Computed values

formula & space group & case & theory & surface energy [J/m²] \\
\hline
SrAu₂(011) slab & Imma & top layer SrAu, then Au & r²SCAN & 0.63 \\